| formula | space group | system | method | remark | result |
|---|---|---|---|---|---|
| Al2GaMn | I4/mmm | - | PET-OMat-S (machine-learned potential) | - | formation enthalpy -0.2 eV per atom |
| TaSc8 | I4/mmm | neutral scandium vacancy (next to 11 Sc and 1 Ta), simulation box of 27 atoms | r2SCAN+SOC | - | electronic DOS in a window of about ±0.4 eV centered on the Fermi energy 1.407 states/eV per atom |
| Cs2LiPO4 | Cmc21 | - | DD-r2SCANH | - | theoretical largest energy gap near the Fermi level 8.544 eV; theoretical occupied-unoccupied gap 8.544 eV |
| PdScSi | Pnma | (001) slab, slab thickness = 11.2 Å | r2SCAN+SOC | - | surface energy 1.9 J/m2 |
| Rh | Fm-3m | (001) surface, 5.7 Å film | r2SCAN meta-GGA | - | surface energy 2.6 J/m2 |
| Ga4Rh3IrLa2 | P-4m2 | neutral nitrogen interstitial defect, simulation box of 30 atoms | r2SCAN meta-GGA | - | largest displacement of a host atom 0.334 Å |
| antiperovskite SnSr3O | Pm-3m | arsenic incorporated on the tin sublattice, 25% As doping | HSE06 hybrid DFT | - | theoretical largest energy gap near the Fermi level 0.373 eV; theoretical occupied-unoccupied gap 0.000 eV |
| HgCu2SiSe2Te2 | Fmm2 | antimony incorporated on the mercury sublattice, on 1 of 4 sublattice sites | WC | doubtful: it includes the strain energy of another functional's geometry | ΔE_sub 1.0 eV |